Computed values

We ran r2SCAN on Y4HfTi2SnO14 [C2/m] and found that its ΔHf is -3.56 eV atom⁻¹.

We ran PBE+D3(BJ) on a (001) slab of ordered Ge0.5Si0.5O2 [C2, monoclinic] (12.7-Å-thick slab) and found that its IP is 8.17 eV.

When Cu (copper) is calculated with PBE, the electronic density of states near the Fermi level (within about 0.4 eV) is 0.318 states/eV per atom.

We ran PBEsol on a (11-20) slab of ordered YSc0.5In0.5N2 [R3m, rhombohedral] (6.7-Å-thick slab) and found that its calculated smallest direct gap is 1.121 eV.

When CsCl-type AlIr is calculated with LAK (remark: doubtful), the electronic density of states near the Fermi level (within about 0.4 eV) is 0.213 states/eV per atom.

When Pt3Ni3Zr2Hf4Ge6 [Pmm2, orthorhombic] is calculated with PBE (remark: doubtful: it includes the strain energy of another functional's geometry), the ΔH_mix relative to Zr2NiPtGe2 (P-4m2) and Hf2NiPtGe2 (P-4m2) is -4.124 meV per atom.

When boron-site nitrogen (next to 4 Hf and 2 Ta) in TaHfB2 [P4/mmm, tetragonal] (1 of 16 replaced) is calculated with r2SCAN (remark: doubtful), the ΔE_sub is -3.36 eV.

When a (001) slab of NiSrO2 [Cmcm, orthorhombic] (7.4-Å-thick slab) is calculated with PBEsol, the mean distance to the closest neighbouring atom is 2.001 Å, the extent of the slab's atomic coordinates along the surface normal is 5.654 Å and the minimum distance between any two atoms is 1.807 Å.

When sulfur-site bromine in a sheet of GaS (gallium(II) sulfide) (1 of 18 replaced) is calculated with PBEsol (remark: doubtful: the moment doesn't fit the electron count, so bands are partly filled on this k-mesh), the net μ_spin per cell is 0.556 Bohr magnetons and the highest spin magnetic moment among all atomic sites is 0.056 Bohr magnetons.

We ran PBEsol on the neutral phosphorus vacancy (site 2 of 5) in Al6P5As [P3m1, trigonal] (36 atoms/cell) (remark: doubtful: the moment doesn't fit the electron count, so bands are partly filled on this k-mesh) and found that its net μ_spin per cell is 0.876 Bohr magnetons and its highest spin magnetic moment among all atomic sites is 0.050 Bohr magnetons.

We ran mBJ on CsAlO2 [Fd-3m] and found that its calculated largest Eg near the Fermi energy is 5.883 eV and its calculated electronic gap between occupied and empty levels is 5.883 eV.

When CsCl-type CoHf is calculated with PBEsol (remark: not the ground state; doubtful), the electronic density of states near the Fermi level (within about 0.2 eV) is 0.880 states/eV per atom, the degree of spin polarisation around EF is -2.31 % and the highest spin magnetic moment among all atomic sites is 0.869 Bohr magnetons.

We ran revTPSS on gallium-site aluminum in A15 GaNb3 (x_Al = 25%) and found that its electronic density of states near the Fermi level (within about 0.4 eV) is 1.253 states/eV per atom.

We ran PBE on PdPt2Ni3Ge2Si [Pm] and found that its mean atomic volume is 13.9 Å^3/atom.

We ran HSE06@PBE on a (001) slab of alpha-cristobalite silica (21.1-Å-thick slab) and found that its calculated band-gap energy is 5.75 eV. Experimentally, bulk SiO2 (hexagonal, P3121) has a band gap of 8.9 eV (direct).

We ran PBEsol on gold-site platinum (next to 4 Ag and 8 Cu) in Cu3Ag3Au2 [P4mm, tetragonal] (1 of 8 replaced) and found that its ΔE_sub is -0.20 eV.

We ran PET-OMat-S (machine-learned potential) on CoCd3Se3S [Amm2, orthorhombic] and found that its bulk elastic modulus is 48 GPa.

When selenium-site phosphorus in VMoS3Se [P3m1, trigonal] (1 of 4 replaced) is calculated with SevenNet-0 (machine-learned potential) (remark: doubtful: it includes the strain energy of another functional's geometry), the ΔE_sub is 0.54 eV.

When CoFe2Mn [P2/m, monoclinic] is calculated with revPBE, the electronic density of states near the Fermi level (within about 0.4 eV) is 1.154 states/eV per atom, the degree of spin polarisation around EF is 23.91 % and the highest spin magnetic moment among all atomic sites is 2.324 Bohr magnetons.

When tin-site indium (next to 4 Sn) in ordered Sn0.5Ge0.5 [P3m1, trigonal] (1 of 12 replaced) is calculated with LDA, the electronic density of states near the Fermi level (within about 0.4 eV) is 0.122 states/eV per atom.

When a sheet of Bi2Sb4Se6Te3 [C2/m] (2 layers) is calculated with r2SCAN, the IP is 5.48 eV.

We ran PBEsol on a (110) slab of zinc-blende Si0.5Ge0.5 (11.7 Å thick hydrogen-passivated film) and found that its electron affinity χ is 3.57 eV.

When a (11-20) slab of Al4C2Si [R-3m, rhombohedral] (3.6-Å-thick slab) is calculated with PBE, the surface formation energy is 1.12 J m⁻².

We ran PBE on zinc-blende beryllium sulfide and found that its εs is 7.3.

When oxygen-site fluorine in ZrO2 (zirconia) [Ccce, orthorhombic] (biaxial ε∥ = +1.5% on (110), 12.5% F) is calculated with PBE, the a-axis lattice constant is 5.136 Å, the b-axis lattice constant is 5.203 Å, the c-axis lattice parameter is 5.360 Å, the avg. dopant–NN distance (2 neighbors) is 2.235 Å and the change in cell volume per atom is 0.809 %.

When InAlO3 [R3c, rhombohedral] is calculated with MACE-MPA-0 (machine-learned potential), the mean atomic volume is 10.6 Å^3/atom.

When ScSiGeNbO8 [I-4m2, tetragonal] is calculated with LDA, the ΔH_mix relative to ScSi2NbO8 (I-4m2) and ScGe2NbO8 (I-4m2) is 6.724 meV per atom, the harmonic mean of the directional hole effective masses is 2.872 mₑ, the Hill-averaged shear modulus GH is 95.72 GPa, the Hill Young's modulus EH is 251.9 GPa, the elastic stiffness constant C11 is 399.6 GPa and the elastic stiffness constant C12 is 95.79 GPa.

When barium-site lanthanum in frankdicksonite (barium fluoride) (1 of 8 replaced) is calculated with PBEsol, the a-axis lattice constant is 6.141 Å, the avg. dopant–NN distance (8 neighbors) is 2.428 Å and the change in cell volume per atom is -1.773 %.

We ran PBE on the (100) surface of TaNbP2 [Imm2] (9.9 Å film) (remark: doubtful: it includes the strain energy of another functional's geometry) and found that its surface formation energy is 2.70 J m⁻².

When the neutral indium vacancy (site 2 of 3) in ordered In0.5Ga0.5P [Pm, monoclinic] (24 atoms/cell) is calculated with optB88-vdW (remark: doubtful), the net μ_spin per cell is 0.187 Bohr magnetons and the highest spin magnetic moment among all atomic sites is 0.119 Bohr magnetons.

We ran PBEsol on ordered Hf0.5Ti0.5WO4 [P1, triclinic] and found that its electronic density of states near the Fermi level (within about 0.4 eV) is 0.419 states/eV per atom and its ΔH_mix relative to HfWO4 (Pc) and TiWO4 (Pc) is 2.864 meV per atom.

When a (11-20) slab of ordered Ta0.5Nb0.5C [P-6m2, hexagonal] (6.1-Å-thick slab) is calculated with PW91, the electronic density of states near the Fermi level (within about 0.2 eV) is 0.459 states/eV per atom.